Simulation summary

- amorphous Al2O3 with 7.2 F per nm², Si atom (bonded to 2 H and 2 I) of intact adsorbed SiH2I2, coverage 0.90 per nm²: r²SCAN ΔSCF on r²SCAN+rVV10 geometries (remark: its lab check passed, but had no case like this; one small patch, and a learned potential made the glass; the surface is metastable, as it has a lower form) core-level Si 2p3/2 binding energy (from the vacuum level of the adsorbate-free surface, calibrated to one measured line) 108.11 eV
- hydroxylated β-Ga2O3(010), with 5.8 terminal OH and 5.8 bridging OH per nm², etch step *Ga + *OH + HBr(g) → *Ga-Br + H2O(g) (HBr turning OH into H2O), 1.37 nm² cell: r²SCAN+rVV10 (remark: the saddle covers only a later part of the step) change in the cell's outward dipole (at the transition state, from the surface before the step) -0.42 e Å
- gas-phase abstraction Cu(P(CH3)3)(acac) + OH → Cu(CH3C(O)CHC(CH2)O)(P(CH3)3) + H2O, acac: acetylacetonate: ωB97M-V//ωB97X-D3(BJ) (remark: this method missed its lab check on transition metals' reaction enthalpies) reaction enthalpy at 298 K -93.4 kJ/mol, Gibbs energy of reaction at 100 °C and 1 bar -96.4 kJ/mol, Gibbs energy of reaction at 200 °C and 1 bar -97.5 kJ/mol, Gibbs energy of reaction at 300 °C and 1 bar -98.7 kJ/mol, Gibbs energy of reaction at 400 °C and 1 bar -100.0 kJ/mol
- one adsorbed tantalum atom at a step with a triangular microfacet (B type) on the (0001) surface of osmium: RPBE (remark: the same calculation in r2SCAN+rVV10 missed its lab check on metal adatoms) adsorption energy at the step's foot, from the free atom (negative if bound) -7.850 eV
- clean (100)-oriented MgO surface, surface Mg atom (bonded to H and 5 O; level with the adsorbate-free surface's top heavy atom) beside intact adsorbed SiH2(NEt2)2, adsorbed at a surface density of 0.57 × 10¹⁴ per cm²: r²SCAN ΔSCF on r²SCAN+rVV10 geometries (remark: its lab check passed, but had no case like this; its calibration, in a metal, may not carry over) core-level Mg 2p3/2 binding energy (from the vacuum level of the adsorbate-free surface, calibrated to one measured line) 53.69 eV
- bare Ni(111), ordered monolayer of the thiol C12H23F3S (R-SH → RS* + ½ H2, R = 12,12,12-trifluorododecyl), 4.81 molecules per nm², 1 per cell: r²SCAN+rVV10 on rev-vdW-DF2 geometries (remark: this kind of calculation missed its lab check; such changes were mostly too negative) change in work function on coating -0.04 eV
- Ta2O5 (amorphous, 4.7 surface OH per nm²), surface Ta atom (bonded to 5 O, and to N of the adsorbate; 3.7 Å below the adsorbate-free surface's top heavy atom) beside intact adsorbed SiMe3(NMe2), adsorbed at a surface density of 0.79 × 10¹⁴ per cm²: r²SCAN on r²SCAN+rVV10 geometries (remark: one small patch, and a learned potential made the glass; the surface is metastable, as it has a lower form; at best metastable, as a reacted form is lower) Bader charge of Ta (ground state) 2.92 e, Bader charge of Ta (with the core hole, counting its charge) 2.78 e
- ordered Hf0.5Zr0.5O2 (space group Pc, No. 7), Mg_Hf-Ti_Hf pair, polar orthorhombic phase, Hf and Zr in alternate (001) planes, charge -2, atom: Ti with 7 O at 1.80 to 2.46 Å, part of the defect: PBEsol ΔSCF on r²SCAN geometries (remark: such values missed their lab check, which had only other elements) core-level Ti 2p binding-energy shift (relative to Ti on Hf's site at charge 0) -0.49 eV
- amorphous Ga-Zn-O with Ga:Zn = 1:2, Zn atom (bonded to 4 O at 1.93 to 2.09 Å) (the lower in coupling of 2 such), quenched, defect-free, sample ID 7: HSE06 on r²SCAN geometries (remark: such values missed their lab check; a learned potential made the glass) quadrupole coupling C_Q of ⁶⁷Zn -17.5 MHz
- the gas-phase dissociative ionization e⁻ + MoO2(NH2)(iPr-amd) → MoO(NH2)(iPr-amd)⁺ + O + 2 e⁻, iPr-amd: N,N'-diisopropylacetamidinato: B2GP-PLYP-D3(BJ)//ωB97X-D3(BJ) (remark: not checked against measurements) thermochemical threshold energy at 0 K 11.80 eV
- atomic O on the Co/Si-terminated CoSi2(110) surface, 1.2 O atoms/nm², most stable site: rev-vdW-DF2 height of O above the clean surface's top atoms 1.06 Å, distance from O to the nearest Si 1.70 Å, Bader charge of O -1.56 e
- a-InGaZnO4 at a low density of 5.53 g/cm³, O atom (bonded to 1 Ga and 2 Zn; 2.76 Å from the defect) at two interstitial H from a split H2 (charge 0; as one H on metal and a hydroxyl; the metals nearest to either H are Zn at 1.7 Å, Zn at 1.7 Å, Zn at 2.3 Å, Ga at 2.4 Å and Ga at 2.6 Å): r²SCAN (remark: such values missed their lab check; a learned potential made the glass) quadrupole coupling C_Q of ¹⁷O 4.75 MHz, field-gradient asymmetry η 0.10
- Te-site-doped CdTe (F-43m) with 4.5×10²⁰ Br atoms per cm³ (3.12% of that sublattice), periodic impurity array (q = 0), undoped r2SCAN+rVV10 latt. params., w/o SOC: TASK on r²SCAN geometries (remark: not checked against measurements; the Fermi level is uncertain; the sampled k-points may miss some valleys) Fermi level above the conduction band edge 0.856 eV
- cubic scandium(III) oxide, Mg_Sc center, Sc site with 6 O ligands, mean bond length 2.12 Å, net spin moment 1 μB when the charge is 0 and 0 μB when it is -1, metastable geometry at charge -1: HSE06 + one-dimensional multiphonon theory (remark: the same atoms are lower as another defect; from an extrapolated curve; near or past the s-wave limit, so it only shows fast capture; such values missed their lab check badly, and real capture can be far faster) direct multiphonon capture cross-section at 300 K (hole capture at charge -1) 1.7e-13 cm², direct multiphonon capture cross-section at 150 K (hole capture at charge -1) 3.6e-13 cm², direct multiphonon capture cross-section at 450 K (hole capture at charge -1) 1.1e-13 cm², direct multiphonon capture coefficient at 300 K (hole capture at charge -1) 7.6e-07 cm³/s, activation energy of the capture cross-section near 300 K (hole capture at charge -1) -0.03 eV
- amorphous In-Zn oxide (In:Zn = 1:2), Zn atom (bonded to 4 O at 1.92 to 2.05 Å) (the higher in coupling of 2 such), defect-free, quenched sample 5: HSE06 on r²SCAN geometries (remark: such values missed their lab check; a learned potential made the glass) quadrupole coupling C_Q of ⁶⁷Zn 42.3 MHz
- Zn at the Rh(111)/TaN(0001) coincidence interface with Ta-terminated WC-type TaN, area per solute 1.00 nm², supercell with 16:13 surface cells, rotation angle 13.9°, in-plane strains in TaN of 1.5% and 1.5%: GGA-PBEsol (remark: the same calculation in r2SCAN missed its lab check; an idealized interface, with no sites tried inside the TaN; the conductor would break within itself first) Rice-Wang change in the work of separation per solute atom (negative if embrittling) (solute on the Rh fracture surface) -0.51 eV
- bare bixbyite Y2O3(111), ligand transfer O* + SiF4 → O-SiF3* + F*, which hands F to a top Y atom (originally bonded to 5 O), 1.94 nm² cell: RPBE//r²SCAN+rVV10 (remark: not checked against measurements; the ligand ends on another atom) reaction energy (from the separated reactants to the product) -2.01 eV
- Bi_1 on clean AlN(10-10): transition-state theory on r²SCAN+rVV10 (remark: this method missed its lab check on barriers; assumes that the spin changes freely along the path) rate per path of hopping in the second easiest direction (25 °C) 1e-09 s⁻¹, rate per path of hopping in the second easiest direction (100 °C) 2.6e-05 s⁻¹, rate per path of hopping in the second easiest direction (250 °C) 2.8 s⁻¹, rate per path of hopping in the second easiest direction (400 °C) 1700 s⁻¹
- (101) surface of α-cristobalite SiO2 with 4.9 Q³ silanols/nm², band of the antisymmetric C-H stretch of CH2 bonded to two C (one mode per cell) at the reacting site after the step Ru(chd)(CO)3 → Ru(chd)(CO)2* + CO (chd = 1,3-cyclohexadiene), 1.6 nm² surface cell: r²SCAN+rVV10 (remark: not checked against measurements; the product may have lower forms) infrared intensity (per cell, field normal to the surface) 2.6 km/mol
- bilayer of GaSe-type GaInTe2 (Te-Ga-In-Te from the bottom) midway between AbbA BaaB and AbbA CbbC stacking, sites labeled bottom to top, uppercase for anions and lowercase for cations: optB86b-vdW (remark: not checked against measurements; sensitive to the choice of valence shells) energy relative to AbbA BaaB stacking 19.51 meV per unit cell, interlayer spacing between the facing atomic planes 3.469 Å
- O vacancy with added H near the amorphous HfO2/amorphous Al2O3 interface, 0.9 Å into the a-HfO2 from interface 1: HSE (remark: one site in one model; the defect moves or rebonds away from this site; a lower structure may be missing; the passivant doesn't stay bonded at the defect; includes a wider rearrangement of the stack; not checked against measurements) passivation reaction energy (negative if exothermic) exchanging atoms with H2 molecules (Fermi level at mid-gap of amorphous HfO2) -0.28 eV
- clean (0001) surface of ruthenium, band of the skeletal bend at O bonded to C and two Ru (mixed with the Ru-C stretch of CH2 bonded to O and Ru; one mode per cell) at the reacting site after the step OMe* → H2C=O* + H* (earlier: OMe is adsorbed alone), 1.0 nm² surface cell: GGA-PBEsol (remark: such values missed their lab check in r2SCAN+rVV10; the product may have lower forms) harmonic wavenumber 495 cm-1
- otherwise clean Si(001)-2×1 at ε∥ = +3.0%, reaction SiH3* → SiH2* + H* (decomposition of an adsorbed fragment; the group's H moves to a surface Si atom that is two bonds from its site) at the two atoms of one dimer (Si-SiH3 and Si-H), 2.51 nm² supercell: r²SCAN+rVV10 (remark: not checked against measurements; a bare dimer is flat rather than buckled in some state; its electronic state is in doubt; on this stretched face a flat dimer may be lower) reaction energy 0.38 eV
- hexagonal boron nitride, Al_B-Al_B pair, at the measured lattice, charge +1, spin 1/2, about C2 symmetry, nucleus: N with 3 B at 1.43 to 1.47 Å, 2.42 Å from the atom with the most spin, mean of 2 alike: PBEsol on HSE06 geometries isotropic ¹⁴N hyperfine coupling a 2.73 MHz, axial ¹⁴N hyperfine coupling b (A∥ = a + 2b) 1.71 MHz, quadrupole coupling eQVzz/h of ¹⁴N 0.53 MHz, net spin on the atom (in its Voronoi cell) 0.026 electrons
- ZnO (space group P63mc), As on O's site at the threading mixed (a+c) dislocation, Burgers vector 1/3⟨11-23⟩, line along [0001], glide plane (1-100), lowest core structure found, one defect per 10.4 Å of line: r²SCAN distance from As to its nearest atom (at the core, charge +2) 1.80 Å, Löwdin charge of As (at the core, charge +2) -0.21 e, Hirshfeld moment of As (at the core, charge +2) 0.42 μB, distance of its best site from the core's centre (charge +2) 4.6 Å, excess Voronoi volume of its best site in the clean core (charge +2) 7.8 %
- InP(110), clean surface, band of the antisymmetric N-C stretch of CH3 bonded to N (one mode per cell) at the reacting site after the step SiMe3(NMe2) → SiMe3* + NMe2*, 1.5 nm² surface cell: GGA-PBEsol (remark: the product may have lower forms) harmonic wavenumber 1194 cm-1
- zinc-blende GaAs (space group F-43m), As on Ga's site next to a vacancy of Ga, net spin 1 μB at charge 0 and 0 μB at charge -1: HSE06 + one-dimensional multiphonon theory (remark: from an extrapolated curve; near or past the s-wave limit, so it only shows fast capture; such values missed their lab check badly, and real capture can be far faster) direct multiphonon capture cross-section at 300 K (hole capture at charge -1) 7e-14 cm², direct multiphonon capture cross-section at 150 K (hole capture at charge -1) 2.7e-14 cm², direct multiphonon capture cross-section at 450 K (hole capture at charge -1) 1e-13 cm², direct multiphonon capture coefficient at 300 K (hole capture at charge -1) 1.1e-06 cm³/s, activation energy of the capture cross-section near 300 K (hole capture at charge -1) 0.03 eV
- cadmium(II) telluride, Na_i center, best-case growth conditions for incorporation, μ_Na = -1.19 eV with the elemental standard state as zero: r²SCAN+rVV10 with HSE06 band edges (remark: a lower state may be missing; not checked against measurements) formation energy with Fermi level at valence band top (charge +1) -0.65 eV, formation energy with Fermi level in mid gap 0.14 eV
- single manganese adatom at an A-type step, with its square microfacet, on Ir(111): GGA-PBEsol energy at the step's foot relative to the terrace -1.170 eV
- Cl diffusion along the coincidence interface of Rh(111) with N-terminated TiN(111), matched at 16:13 surface cells, rotated by 13.9°, TiN strained by -0.4% and -0.4%: RPBE (remark: the same calculation in r2SCAN missed its lab check; an idealized interface) energy of the substitutional Cl above the most stable state of Cl there 0.15 eV, energy of the pair of substitutional Cl and a vacancy on Rh sites above the most stable state of Cl there 0.00 eV
- zincblende Si0.5Ge0.5, P_Ge-V_Ge pair, chemically ordered alloy, total spin moment of 1 μ_B in the 0 charge state and 0 μ_B in the -1 charge state: HISS + one-dimensional multiphonon theory with HSE06 coupling (remark: the same atoms are lower as another defect; it has rearranged away from the named sites; a lower electronic state was found; the carrier changes its orbital on the way; one vibration describes it poorly; from an extrapolated curve; other routes probably dominate; such values missed their lab check badly, and real capture can be far faster) direct multiphonon capture cross-section at 300 K (hole capture at charge -1) 1.5e-17 cm²
- MoO2Br/MoSi2(110) (tetragonal phase, Mo/Si-terminated): detailed balance with unit sticking on rev-vdW-DF2 (remark: this method missed its lab check on binding energies) log10 of the desorption rate constant in s⁻¹ (200 °C) -30.0, log10 of the desorption rate constant in s⁻¹ (300 °C) -21.6, log10 of the desorption rate constant in s⁻¹ (400 °C) -15.7